{"compound": "additional ruthenium atom in the amorphous Ge2As3Se5 matrix", "system": "charge state q = +4, electron chemical potential at midgap, average over the cells' most stable sites", "method": "PBEsol on r2SCAN geometries", "remark": "not checked against measurements; a learned potential made the glass; charge or spin leaves the guest in some cells; the guest binds to a flaw of the glass in some cells", "solution energy relative to bulk Ru [eV]": 2.91, "solution energy relative to a free ruthenium atom [eV]": -4.85}
{"compound": "vacuum-separated Hf0.5Zr0.5O2 (010) slab containing 6 cation planes and constructed from the non-centrosymmetric orthorhombic structure (space group Pca2_1)", "system": "polarization along c, alternating Hf/Zr cation planes, 27 Å² surface cell with 2 O added per face in a peroxo configuration", "method": "r2SCAN+rVV10", "remark": "not checked against measurements; the bare film is only metastable", "surface peroxide formation energy E_f per extra O atom (bare slab reference, O2 reservoir, negative if favorable) [eV]": 0.044, "change in ionization potential relative to the bare film (from the bulk VBM, averaged over both surfaces) [eV]": 1.06}